First-principles data

Sr3InAlSi2(010) surface [No. 44] (9.5 Å thin film) was studied in LDA, where its mean density of states in a window of roughly ±0.2 eV centred on EF equals 0.540 states/eV per atom.

Within HSE06, Ba2Al(10-10) surface [No. 189] (22.7 Å thin film) is found to have a mean density of states in a window of roughly ±0.2 eV centred on EF of 0.896 states/eV per atom.

A neutral vacancy on the iodine sublattice (V_I) (site 2 of 3) in Na4LiI5 [No. 166] (30-atom supercell) was studied in DD-r2SCANH, where its calculated largest gap near EF equals 3.236 eV, its calculated gap between the highest occupied and lowest unoccupied levels equals 1.407 eV, its net spin magnetisation per cell equals 1 μB and its largest local spin magnetic moment μ_spin equals 0.023 μB.

LaCoPdSb2 [No. 129] was studied in PBEsol, where its lowest zone-center optical phonon frequency (negative if imaginary) equals 45.94 cm-1.

Within HSE06, a neutral selenium-on-sulfur antisite defect (Se_S) (site 1 of 2) in Sc4AuSeS2 [No. 10] (32-atom supercell, referenced to the pure elements) (remark: doubtful: it includes the strain energy of another functional's geometry) is found to have a formation energy E_f of 0.54 eV.

Within r2SCAN+rVV10, neutral interstitial indium (In_i) in SrIn5 [No. 216] (24-atom supercell) is found to have a mean density of states in a window of roughly ±0.4 eV centred on EF of 0.439 states/eV per atom.

Within mBEEF, a neutral Mo-on-S antisite (site 4 of 8) in ZrNb2MoS8 [P3m1] (36-atom cell) (remark: doubtful: a label or description may not fit the structure that was computed) is found to have a mean density of states in a window of roughly ±0.4 eV centred on EF of 0.330 states/eV per atom, an electron spin polarization in an energy window around EF of 19.75 %, a net spin magnetisation per cell of 1.638 μB and a largest local spin magnetic moment μ_spin of 2.102 μB.

Cobalt substituting for indium (Co_In) in α-copper indium diselenide (1 in every 10 substituted) was studied in HSEsol (remark: doubtful: the moment doesn't fit the electron count, so bands are partly filled on this k-mesh), where its calculated largest gap near EF equals 0.782 eV, its calculated gap between the highest occupied and lowest unoccupied levels equals 0.000 eV, its net spin magnetisation per cell equals 2.25 μB and its largest local spin magnetic moment μ_spin equals 2.505 μB. Measurements on undoped CuInSe2 (chalcopyrite, I-42d) find a band gap of 1.02 eV (300 K).

Mg2FeGa3(10-10) surface [No. 194] (9.0 Å thin film) was studied in HSE03, where its magnetic moment per atom equals 0.42 μ_B/atom.

Y2InN [No. 63] was studied in TM (remark: doubtful: it includes the strain energy of another functional's geometry), where its E_form equals -1.16 eV atom⁻¹.

A (10-10)-oriented slab of Be2Re (~11 Å thick, outermost Be replaced by Zn) was studied in r2SCAN, where its mean density of states in a window of roughly ±0.2 eV centred on EF equals 0.424 states/eV per atom.

Palladium substituting for magnesium (Pd_Mg) in magnesium tetraboride [No. 62] (1 in every 8 substituted) was studied in OFR2 (remark: doubtful: it includes the strain energy of another functional's geometry), where its energy of substitution equals 1.94 eV.

Mo3WTe8 [No. 6] was studied in r2SCAN+SOC (remark: doubtful: it includes the strain energy of another functional's geometry), where its E_form equals -0.23 eV atom⁻¹.

Within PBEsol, Sn substituting for Hf in ScHfN2 [P4/mmm] (1 in 8) is found to have an energy of substitution of 6.27 eV.

Rb3KThSe4 [No. 1] was studied in SevenNet-0 (machine-learned potential), where its E_form equals -1.43 eV atom⁻¹.

VRuCoGa [No. 216] was studied in PBEsol, where its atomic volume equals 12.4 Å^3/atom.

Within HSE06, Y2ScGaN [No. 123] is found to have a mean density of states in a window of roughly ±0.4 eV centred on EF of 0.388 states/eV per atom.

Within PBEsol, Pb substituting for Sb in Sr2Sb [I4/mmm] (1 in 10) is found to have a net spin magnetisation per cell of 0.997 μB and a largest local spin magnetic moment μ_spin of 0.015 μB.

Within r2SCAN, cobalt(II) selenide [No. 160] is found to have a mean density of states in a window of roughly ±0.4 eV centred on EF of 0.672 states/eV per atom.

wolframite indium niobate(001) surface (10.3 Å thin film) was studied in optB86b-vdW, where its CBM depth below vacuum equals 4.21 eV.

Within rSCAN, B2PSb(11-20) surface [No. 160] (5.2 Å thin film) (remark: doubtful) is found to have a work function Φ of 5.57 eV.

HgZn2S2Se [R3m] was studied in r2SCAN+D3(BJ), where its E_form equals -0.68 eV atom⁻¹.

Within MS0, hexagonal close-packed tin(0001) surface (10.7 Å thin film) is found to have a work function Φ of 4.19 eV. When Sn (I41/amd) is measured, the work function is 4.38 eV (average of many determinations).

The (111) surface of Fr2WBr6 [Fm-3m] (18.5 Å film) was studied in r2SCAN+rVV10, where its work function Φ equals 4.06 eV.

Within PBEsol, YCuSTe [No. 14] is found to have an atomic volume of 20.7 Å^3/atom.

Platinum substituting for aluminum (Pt_Al) in Mn2CoAl [No. 216] (1 in every 8 substituted) was studied in LDA (remark: doubtful), where its net spin magnetisation per cell equals 52.99 μB.

Within r2SCAN, tin substituting for silicon (Sn_Si) (site 1 of 3) in Fe4TiSi3 [No. 123] (1 in every 12 substituted) is found to have a cell parameter a of 3.962 angstrom, a lattice constant c of 5.596 angstrom, a doped-site bond distance d_avg, averaged over the 8 nearest neighbours of 2.470 angstrom and a change in cell volume per atom of 2.760 %.

SrPdIn [No. 189] was studied in PET-MAD-S 1.6 (machine-learned potential), where its atomic volume equals 24.7 Å^3/atom.

Within HSE06, the (100) surface of La2Cu2O5 [Pbam] (5.4 Å film) (remark: doubtful: it includes the strain energy of another functional's geometry) is found to have a surface energy of 1.39 J/m².

SrNb7O9 [No. 123] was studied in r2SCAN, where its cell parameter a equals 4.189 angstrom and its lattice constant c equals 12.31 angstrom.

Within HISS, As substituting for C in K2PtC6N6 [P-31m] (1 in 18) is found to have a calculated largest gap near EF of 3.049 eV, a calculated gap between the highest occupied and lowest unoccupied levels of 3.049 eV, a net spin magnetisation per cell of 1 μB and a largest local spin magnetic moment μ_spin of 0.651 μB.

LaRh2P2 [No. 139] was studied in r2SCAN, where its atomic volume equals 17.0 Å^3/atom.